With r2SCAN+rVV10//rev-vdW-DF2, we obtain for *Ir(CH2CHCH2)(CO)3 → *Ir(CH2CCH2)(CO)3 + *H on NH*-precovered Ir(111), 5.6 NH* nm⁻² (1.61 nm² of surface per periodic cell) (remark: the same calculation in rev-vdW-DF2 missed its lab check on clean surfaces' barriers; a bond is so stretched that an adsorbate may be little more than its pieces; a ligand is bound by another atom than usual; the layer rearranges into a higher form than its reference, and a lower one may exist; an adsorbed state may be short-lived; the layer has a lower arrangement that the search missed; the search may have missed a lower arrangement of the layer) a reaction barrier measured from the adsorbed reactant of 0.28 eV.
Calculations on interstitial O near the interface of SiO2 on Si0.75Ge0.25(110) strained to Si (8.7 Å into the Si0.75Ge0.25 from interface 1, bonded to 2 Si at charge 0, Fermi level at the VBM of Si0.75Ge0.25, against O2 molecules) with HISS (remark: one site in one model; not checked against measurements) yield a formation energy of the 0 charge state of -2.61 eV.
With HSE06 on r2SCAN+rVV10 geometries, we obtain for a free-standing HfO2 slab (parent phase: tetragonal P42/nmc, orientation: (001), cation layers: 8) (Miller indices refer to a 3.6 × 3.6 × 5.2 Å cell, 2 O per 25 Å² cell on each surface replaced by 2 F each) (remark: not checked against measurements; it may have no barrier to the lower form; only metastable) a surface energy γ (mean of both faces, relative to the crystal and free HF and H2O at 0 K) of -0.8 J m⁻², a ΔE vs. bulk m-phase (P21/c) and free HF and H2O at 0 K of 3.2 meV per cation, a reaction energy relative to the bare film per O replaced by 2 F, consuming HF and releasing H2O (negative if favorable) of -1.663 eV and an ionization potential change ΔI compared with the bare slab (bulk valence band top to vacuum level, both faces averaged) of 0.50 eV.
Calculations on the band of the O-H stretch of weakly hydrogen-bonded OH bonded to two Al (one mode per cell) at the reacting site after the step O-MoCl4* + H2O → O-MoCl3(OH)* + HCl (earlier: MoCl5 binds at O-H and loses Cl as HCl) on hydroxyl-terminated α-Al2O3(0001) (15.3 μ-OH/nm²) (cell covering 1.4 square nanometres) with r2SCAN+rVV10 (remark: the product may have lower forms) yield a ⟨d⟩ of the stretching bonds of 0.960 Å, a Cartesian IFC between the bonded atoms in the bond direction of 49.5 eV/Å² and a H···Cl hydrogen bond distance of 2.60 Å.
Calculations on an In_Ge-Ga_Ge pair in diamond-cubic Ge in Fd-3m (total magnetic moment 0 μB for q = 0 and 1 μB for q = -1) with DD-r2SCAN (remark: the pair isn't bound at some charges) yield a (0/-1) thermodynamic transition level above the valence band edge of 0.09 eV and a (0/-1) thermodynamic transition level below the conduction band edge of 0.62 eV.
Calculations on the band of the antisymmetric Si-O stretch of O bonded to Mg and two Si (one mode per cell) at the reacting site after the step Mg-O-H* + HfCl4 → Mg-O-HfCl3* + HCl (earlier: MgCp2 binds at O-H and loses Cp as CpH, then H2O replaces the grafted group's Cp with OH, releasing CpH) on α-cristobalite SiO2(101) with 4.9 single silanols per nm² (1.6 nm² cell) with rev-vdW-DF2 (remark: not checked against measurements; the product may have lower forms) yield an out-of-plane IR intensity per cell of 31 km/mol.
With HSE06//r2SCAN+rVV10, we obtain for initially bare Si(111), with adatoms and rest atoms (2×2), after adsorbing 7.8 HF per nm² (1.53 nm² cell) (remark: a rebuilt layer, which a real surface needn't reach; r2SCAN+rVV10 missed its lab check on level shifts) a valence-band maximum (VBM) of the upper half-slab on the absolute vacuum scale of -6.47 eV and a LUMO energy of the top half of the slab with respect to the vacuum level of -4.69 eV.
Calculations on an O atom (bonded to 3 In; to 4 In without the defect; 3.47 Å from the defect) at an O vacancy holding two H (charge +2; as one H on metal and a hydroxyl; the missing O was bonded to 2 In and 1 Ga; nearest metals Ga at 1.8 Å, In at 2.0 Å, In at 2.3 Å, In at 3.2 Å and In at 3.5 Å) in amorphous In-Ga-Zn oxide (In:Ga:Zn = 10:1:1) with LAK on r2SCAN geometries (remark: such values missed their lab check; a learned potential made the glass) yield a ¹⁷O quadrupole coupling C_Q (eQV_zz/h) of 2.08 MHz.
Calculations on an Al atom (bonded to 5 O at 1.77 to 2.07 Å; 3.6 Å from the defect's centre; 4.4 Å into the amorphous Al2O3 from the interface) at an O vacancy (charge 0; 3.5 Å into the amorphous Al2O3 from the interface) in a stack of Al2O3 on (001) germanium with r2SCAN ΔSCF on HSE06 geometries (remark: atoms' shifts narrowly missed their lab check; one small model of the interface; the frozen core made Al's shifts 12% off in test molecules) yield a ΔEB(Al 2p) referenced to the average line position inside the a-Al2O3 layer without the defect of -0.50 eV.
With harmonic transition-state theory on r2SCAN+rVV10//rev-vdW-DF2, we obtain for the reaction Ru(C2H5)Cp(CO)2* → Ru(C2H5)(CO)2* + (Cp)* on Ru(10-11) (remark: the same calculation in rev-vdW-DF2 missed its lab check on barriers; DFT didn't follow the whole path) a log10 of the forward rate constant in s⁻¹ at 200 °C of 10.5, a log10 of the forward rate constant in s⁻¹ at 300 °C of 11.0, a log10 of the forward rate constant in s⁻¹ at 400 °C of 11.3, a log10 of the reverse rate constant in s⁻¹ at 300 °C, per site at unit coverages of -5.1 and a log10 γ at 300 °C, γ = reaction probability per gas-surface collision of 0.0.
With r2SCAN with semicore states, we obtain for the 90 O atoms in amorphous Ga-Zn oxide (Ga:Zn = 1:1) (defect-free, quenched sample 4) (remark: such values missed their lab check; a learned potential made the glass) a ¹⁷O C_Q magnitude averaged over all sites of 4.14 MHz, a ⟨abs(C_Q)⟩ of ¹⁷O over the 54 sites with 3 metal–O bonds each of 5.00 MHz and a ⟨abs(C_Q)⟩ of ¹⁷O over the 36 sites with 4 metal–O bonds each of 2.84 MHz.
With RPBE//rev-vdW-DF2, we obtain for F-covered Rh(100) surface (atomic F adlayer) (1.16 nm² of surface per periodic cell) an average formation energy per adsorbed species at 0.9 per square nanometre, relative to F2 in the gas phase of -2.54 eV, an average formation energy per adsorbed species at 2.6 per square nanometre, relative to F2 in the gas phase of -2.52 eV, an average formation energy per adsorbed species at 5.2 per square nanometre, relative to F2 in the gas phase of -2.48 eV, an average formation energy per adsorbed species at 7.7 per square nanometre, relative to F2 in the gas phase of -2.41 eV, an average formation energy per adsorbed species at 10.3 per square nanometre, relative to F2 in the gas phase of -2.28 eV and an average formation energy per adsorbed species at 13.8 per square nanometre, relative to F2 in the gas phase of -2.11 eV.
Calculations on a Zn atom (bonded to 4 O; 3.92 Å from the defect) at an O vacancy (charge +2; the missing O was bonded to 1 Ga and 3 Zn; nearest metals Zn at 2.1 Å, Zn at 2.3 Å, Zn at 2.5 Å, Ga at 3.1 Å and Zn at 3.3 Å) in Ga-Zn-O in the amorphous phase (Ga:Zn at. ratio 1:2) with r²SCAN (remark: such values missed their lab check; a learned potential made the glass; includes a lasting rearrangement of the glass; the sign means little, as η is near 1) yield a ⁶⁷Zn C_Q of -34.7 MHz and a quadrupolar asymmetry parameter ηQ of 0.93.
Calculations on SiH2I2* dissociation to SiH2I* + I* on the (111) face of Si-terminated CoSi2 carrying 1.3 ⁱPr-amd per nm² (1.49 nm² cell, iPr-amd: N,N'-diisopropylacetamidinate) with rev-vdW-DF2 (remark: this method missed its lab check on clean surfaces' barriers; the clean surface's cell may differ in width; it binds differently on the clean surface) yield a ΔΔE_TS (covered − clean, each vs. gas phase) of -0.01 eV.
Calculations on an As dangling bond (backed by one As, one Ga and one In) with added NH2 near the interface of Al2O3 on As-terminated In0.5Ga0.5As(001) (1.3 Å from interface 2 on the In0.5Ga0.5As side, bottom As-terminated In0.5Ga0.5As(001) surface in contact with Al2O3) with HISS (remark: one site in one model; the site was built around H, so may be tight; a lower structure may be missing; the passivant also bonds to other atoms; its depth differs with its charge; not checked against measurements) yield a passivation energy with atoms taken from or released to N2 and H2 molecules, EF at mid-gap of In0.5Ga0.5As (negative exothermic) of -1.09 eV and a reaction energy for defect + NH3 → passivated defect + 1/2 H2 (negative if exothermic), Fermi level at midgap of In0.5Ga0.5As of 0.14 eV.
Calculations on the reaction Hf* + 4 F* + 3 CH3OH(g) → HfF(OCH3)3(g) + 3 HF(g) at the added Hf atom (originally bonded to 6 F) on (100) HfF4 with one additional HfF4 unit (simulation cell with a 1.52 nm² cross-section parallel to the surface) with r2SCAN+rVV10 (remark: this method missed its lab check on which materials etch) yield a ΔE_overall per atom removed of 3.43 eV.
Calculations on an H atom (neighbours Ga at 1.68 Å (which has 4 O), Zn at 1.79 Å (4 O); nearest O at 2.38 and 2.46 Å) at an O vacancy with one H 2.3 Å away (charge -1; as H on metal; the missing O was bonded to 2 In and 2 Zn; the metals nearest to the vacant site are Zn at 1.6 Å, In at 1.8 Å, Zn at 1.9 Å, In at 2.3 Å and Ga at 3.4 Å) in non-crystalline InGaZnO4 formed by cooling at 270 kelvin per picosecond with HSE06 on r2SCAN geometries (remark: such values missed their lab check, which had only other elements; a learned potential made the glass; it may ionize in a larger cell; metals trap two of the electrons, and in HSE06 such forms are almost never as stable as charge +1) yield a quadrupolar coupling C_Q(²H) of 0.072 MHz and a quadrupolar asymmetry parameter ηQ of 0.10.
With r2SCAN with semicore states, we obtain for an O atom (bonded to 2 Ga and 1 Zn at 1.83 to 2.01 Å) in Ga-Zn-O in the amorphous phase (Ga:Zn at. ratio 2:1) (sample 5, generated by quenching, no defect introduced) (remark: such values missed their lab check; a learned potential made the glass) a ¹⁷O quadrupole coupling C_Q (eQV_zz/h) of 5.16 MHz.
Calculations on one Ag adatom at the triangular-microfaceted B step of the Re(0001) surface with PBEsol (remark: the same calculation in r2SCAN+rVV10 missed its lab check on metal adatoms) yield an adatom binding energy at the foot of the step, relative to the free atom (negative if bound) of -3.347 eV.
With ωB97M-V/SMD//B3LYP-D4 with no outer waters, we obtain for the aqueous conversion of [Ca(C4H5O6)(H2O)7]⁺ (square antiprismatic, singlet, ligand bound by 1 carboxyl O, protonated at alcohol O ×2 and carboxyl O) to [Ca(C4H5O6)(H2O)4]⁺ (capped trigonal prismatic, singlet, ligand bound by 1 alcohol OH and 2 carboxyl O, protonated at alcohol O, carboxyl O and coordinated alcohol O) (balanced by liquid water; ligand, in any protonation state: L-tartrate) (remark: not checked against measurements) a standard ΔG at 25 °C of -12.0 kJ mol⁻¹.
Calculations on Nb on Al's site in Al4Sb3As in P-43m (an ordered alloy) with r2SCAN+rVV10 with HSE06 band edges (remark: spin-orbit coupling matters here, and is left out; less sure for a partly filled d or f shell) yield a (+1/0) thermodynamic transition level above the valence band edge of 0.33 eV and a (+1/0) thermodynamic transition level below the conduction band edge of 1.09 eV.
With r2SCAN on HSE06 geometries, we obtain for a Ta_Hf-Al_Zr pair in ordered Hf0.5Zr0.5O2 in Pc (polar orthorhombic phase, Hf and Zr in alternate (001) planes, charge -1, spin 1/2, about C1 symmetry, nucleus: Al with 5 O at 1.82 to 2.06 Å, part of the defect, 3.86 Å from the atom with the most spin) a quadrupole coupling constant CQ(²⁷Al) of 6.56 MHz and a spin-up minus spin-down electron count in the atom's Voronoi cell of 0.000 electrons.
Calculations on the recoil ejection of F from the surface of initially bare cubic TaN(100), then modified (N replaced by 3 F: 2.6 per nm²) (outward normal impulse on an outermost fluorine atom bound to 1 surface tantalum atom, 0.77 nm² simulation cell at 0 K) with r2SCAN molecular dynamics (remark: not checked against measurements; r2SCAN probably overstates the slab's magnetism) yield an est. post-escape outward K.E. of F (recoil energy 8.939 eV) of 2.68 eV.
With r2SCAN on r2SCAN+rVV10 geometries, we obtain for a free-standing (101) film of 6 cation layers cut from tetragonal (P42/nmc) Hf0.5Zr0.5O2 (indexed on a 3.6 × 3.6 × 5.2 Å cell, Hf and Zr in alternate planes, bare, doped with 1 Zn for Hf and 1 O vacancy per 45 Å² cell, dopants in the second cation layer) (remark: the same calculation in r2SCAN+rVV10 missed its lab check; the doped film is only metastable; the doped film is only metastable with the dopants in the middle; includes a rearrangement of a face with the dopants in the middle) a Zn dopant segregation energy from the center of the film (negative favors segregation) of -0.985 eV per Zn.